First-principles data

Within r2SCAN+rVV10, the reaction O-H* + Ru(cymene)(chd) → O-Ru(chd)(cymene·H)* (Ru(cymene)(chd) = (1,3-cyclohexadiene)(p-cymene)ruthenium) at a full inhibitor layer of (dimethylamino)trimethylsilane (bound by SiMe3(NMe2) + H* → SiC3H9* + C2H7N; 0.7 per nm²) on methylated amorphous SiO2 (a model of SiOCH), with 2.8 Si-CH3 and 1.4 OH per nm² (1.45 nm² cell) (remark: not checked against measurements; one patch of a glass that a learned potential made; the slab may have a lower form) is found to have an E(adsorbed products) − E(separated reactants) of 0.51 eV.

Within DFT-r2SCAN, polar Pca2₁ ZrO2 containing Al on 6.25% of cation sites together with compensating O-site vacancies on 1.56% of O sites ((001) film at -3% biaxial strain, one quasi-random Zr30Al2O63 cell, lowest unconstrained path found for polarization reversal in 32 formula units) (remark: not checked against measurements) is found to have an energy barrier to polarisation reversal, ΔEb of 31.5 meV per formula unit.

Within PBE0-D3(BJ)//ωB97X-D3(BJ), the reaction of SiH2Cl2 with CH3CH(CH3)OH to form SiH2ClOCH(CH3)2 and HCl in the gas phase (remark: the same calculation in ωB97M-V missed its lab check on activation energies) is found to have an enthalpy of activation at 298 K (singlet pathway, from separated reactants) of 21.0 kJ mol⁻¹.

Within DFT (LDA), rutile TiO2 with 1 Al for Ti and 1 interstitial H in 8 formula units (lowest arrangement found, (001) film at +2% biaxial strain, space group P1) (remark: not checked against measurements) is found to have a strain energy relative to the unstrained cell of 25.5 meV per formula unit and a ⟨σ∥⟩ (tension positive) of 6.4 GPa.

Within LAK on r2SCAN geometries, an O atom (bonded to 1 In and 2 Ga; 3.05 Å from the defect) at interstitial H (charge -1; as a hydroxyl; nearest metals In at 2.6 Å, In at 2.7 Å, Ga at 2.8 Å, In at 2.8 Å and In at 3.0 Å) in amorphous InGaZnO4 generated with a cooling rate of 270 K/ps (remark: such values missed their lab check; a learned potential made the glass; metals trap two of the electrons, and in HSE06 such forms are almost never as stable as charge +1; includes a lasting rearrangement of the glass) is found to have a C_Q(¹⁷O) of 4.70 MHz.

the gas-phase reaction Pd(allyl)(hfac) → Pd(allyl) + hfac (hfac: hexafluoroacetylacetonato) was studied in ωB97M-V//PBE0-D3(BJ) (remark: not checked against measurements; unsure, as CCSD(T) disagrees), where its ΔH_diss(298 K) of the bond equals 405.2 kJ mol⁻¹, its ΔG_rxn at 298 K and 1 bar equals 337 kJ mol⁻¹, its ΔG_rxn at 500 K and 1 bar equals 290 kJ mol⁻¹ and its ΔG_rxn at 700 K and 1 bar equals 242 kJ mol⁻¹.

The reaction Al(HCOO)* + F* + HCOOH(g) → Al(HCOO)2* + HF(g) at a top Al atom (originally bonded to 3 O and 3 F) on fluorinated α-Al2O3(0001), with 15.3 F per nm² (1.37 nm² cell) was studied in rev-vdW-DF2//r2SCAN+rVV10 (remark: not checked against measurements), where its reaction energy ΔE for taking up the ligand equals 0.69 eV.

Within r2SCAN+rVV10, a freestanding 6-cation-layer (-201) slab cleaved from bulk C2/m β-Ga2O3 (indexed on a 12.2 × 3.0 × 5.8 Å cell, 2×1 cell, with 6 H2O taken up on each face per 45 Å² cell) (remark: not checked against measurements; some molecules are loosely bound and turn easily; sensitive to the arrangement of H; the k-mesh can miss a band edge) is found to have an average ionization potential of the two surfaces of 7.09 eV, an E_vac − E_CBM averaged over both faces of 3.75 eV and a calculated energy gap (counting any surface states) of 3.4 eV.

initially bare Si(100), with buckled dimers (p(2×2)), after adsorbing 6.8 Cl per nm² (1.18 nm² cell) was studied in HSE06//r2SCAN+rVV10 (remark: r2SCAN+rVV10 missed its lab check on level shifts), where its E_HOMO of the slab (vs. vacuum level) equals -6.52 eV and its LUMO level of the slab relative to vacuum equals -4.80 eV.

an unsupported 8-cation-layer Hf0.5Zr0.5O2 (-101) slab cleaved from the monoclinic P21/c phase (Hf and Zr in alternate planes, 1×2 cell, bare) was studied in r2SCAN+rVV10 (remark: this method missed its lab check), where its bulk-referenced out-of-plane strain between cation planes 1 and 2 (labeled from the surface, two-face average) equals -12.4 %, its bulk-referenced out-of-plane strain between cation planes 2 and 3 (labeled from the surface, two-face average) equals -5.6 %, its bulk-referenced out-of-plane strain between cation planes 3 and 4 (labeled from the surface, two-face average) equals 1.6 % and its bulk-referenced out-of-plane strain between cation planes 4 and 5 (labeled from the surface, two-face average) equals -3.5 %.

Within DFT (LDA), CaHfO3 with the perovskite structure ((111) film at -2% biaxial strain, space group P21/c, pseudocubic axes a ≤ b ≤ c) (remark: the same calculation in PBEsol on the r2SCAN+rVV10 structure missed its lab check) is found to have an ε∞ along a of 4.41, a high-frequency dielectric constant along b of 4.52 and an ε∞ along c of 4.52.

the loss of one H atom from adsorbed CH3CH2OH to the Mo(110) surface, leaving CH3CHOH* and H* was studied in optB88-vdW//rev-vdW-DF2 (remark: the same calculation in rev-vdW-DF2 missed its lab check), where its intrinsic activation energy of the surface step, from the adsorbed reactant equals 0.74 eV and its energy of the activated complex relative to the reactant in the gas phase equals -0.22 eV.

MoO2Cl2(g) + 2 SiCl4(g) + 7 H2(g) → MoSi2(s) + 10 HCl(g) + 2 H2O(g) was studied in r2SCAN+rVV10//rev-vdW-DF2 (remark: this method missed its lab check, putting depositions too far uphill), where its ΔE_rxn (electronic) equals 5.12 eV, its ΔG_rxn (200 °C, each gas at 1 bar) equals 3.80 eV, its ΔG_rxn (300 °C, each gas at 1 bar) equals 3.45 eV and its ΔG_rxn (400 °C, each gas at 1 bar) equals 3.10 eV.

Cu dissolved in cubic Ta (space group Im-3m) was studied in optB86b-vdW on r2SCAN geometries (remark: the same calculation in r2SCAN missed its lab check), where its equilibrium activation energy for diffusion by the interstitial mechanism, relative to its most stable site equals 3.03 eV.

Ti substituting for Si at the coincidence interface of C54 TiSi2(001) with Ta-terminated WC-type TaN(0001) (one antisite atom per 1.38 nm², matched at 7:19 surface cells, rotated by 4.2°, TaN strained by -1.2% and -1.8%, with a the shortest axis and c the longest) was studied in DFT-r2SCAN (remark: this method missed its lab check; an idealized interface, with no sites tried inside the TaN; the host has moments that may be an artifact; the conductor would break within itself first), where its change in work of separation per antisite atom from the Rice–Wang model, antisite on the TaN fracture surface, negative for embrittlement equals 0.33 eV and its areal change in work of separation, antisite atom on the TaN fracture surface equals 0.04 J/m².

the surface reaction MoOBr3(ads) → MoOBr2(ads) + Br(ads) on the Mo/N-terminated (001) plane of β-Mo2N was studied in optB88-vdW//rev-vdW-DF2 (remark: this method puts whole depositions too far uphill), where its reaction energy for separately adsorbed reactants and products equals 0.13 eV.

Ta-site W in amorphous Ru37Ta37N26 (mean over sites) was studied in RPBE on r2SCAN geometries (remark: not checked against measurements; a learned potential made the glass; some hops differ from the host atom's; only 2 sites gave a value; sites were chosen for an easy hop of the host's atom), where its Eb(solute–V_Ta), neighbouring pair, positive for attraction equals 0.08 eV and its excess activation energy of vacancy-mediated hopping over Ta's own (hop barrier difference less vacancy binding) equals 0.09 eV.

Within HSE06 on r2SCAN geometries, an In atom (bonded to 5 O at 2.08 to 2.55 Å) in a-InGaO (In:Ga = 3:1) (defect-free, quenched sample 1) (remark: such values missed their lab check, which had only other elements; a learned potential made the glass) is found to have a ¹¹⁵In C_Q of -304 MHz.

dissociation of adsorbed CNH into adsorbed CN and an adsorbed H atom on Si-terminated IrSi(011) (axes b < a < c) was studied in RPBE//rev-vdW-DF2, where its intrinsic activation energy of the surface step, from the adsorbed reactant equals 1.33 eV.

Within ωB97X-D3(BJ), gaseous Ru(acac)2⁻ (doublet, anion of: bis(acetylacetonato)ruthenium) is found to have a Hirshfeld charge on Ru of 0.14 e, a Hirshfeld charge on each acetylacetonato ligand of -0.57 e, a spin population (Hirshfeld) of the ruthenium atom of 1.00 and a Hirshfeld spin population on each acetylacetonato ligand of 0.00.

Within rev-vdW-DF2//r2SCAN+rVV10, the reaction Ru(tmm)(CO)3 → Ru(tmm)(CO)2* + CO (Ru(tmm)(CO)3 = tricarbonyl(trimethylenemethane)ruthenium) at a full inhibitor layer of acetic acid (bound by AcOH + NH2* → C2H3O2* + NH3; 4.3 per nm²), less one molecule per cell, on amorphous Si3N4 with surface densities of 4.3 NH2 and 4.3 NH per nm² (1.16 nm² cell) (remark: not checked against measurements; its edge-sharing tetrahedra may be unusually reactive; one patch of a glass that a learned potential made; the slab has a lower form) is found to have an energy of the transition state with respect to the separated reactants of 1.19 eV, an Ea from the adsorbed state of 1.73 eV, a shift of the transition-state energy by the inhibitor, inhibited less uninhibited surface, each at its best site of 0.21 eV, an E(adsorbed products) − E(separated reactants) of 0.75 eV and an overall reaction energy, separated reactants to separated products of 0.91 eV.

Within rev-vdW-DF2, the surface reaction CH2NH_ads → CH2_ads + NH_ads on RuAl(100), Al termination (remark: not checked against measurements) is found to have a reaction energy for separately adsorbed reactants and products of 0.17 eV.

Within r2SCAN+rVV10, an inhibitor layer of (dimethylamino)trimethylsilane (bound by SiMe3(NMe2) + H* → SiC3H9* + C2H7N) on (0001)-oriented wurtzite ZnO with a hydroxyl-terminated surface carrying 5.6 bridged OH groups/nm² (1.44 nm² cell, 0.7 molecules per nm²) (remark: this layer may not form) is found to have a ⟨d(Si–O)⟩ for bonds to the surface of 1.63 Å, a mean Bader (QTAIM) charge of a molecule's largest adsorbed fragment of 0.79 e and a difference in cell dipole moment, inhibited minus uninhibited surface (positive if its positive end points outward) of -0.22 e Å.

the reaction Me-amd* → CH3CNCH3* + CH3N* on Ni/Si-terminated NiSi(111) (Me-amd: N,N'-dimethylacetamidinate) was studied in r2SCAN+rVV10//rev-vdW-DF2 (remark: the same calculation in rev-vdW-DF2 missed its lab check), where its intrinsic activation energy of the surface step, from the adsorbed reactant equals 0.49 eV.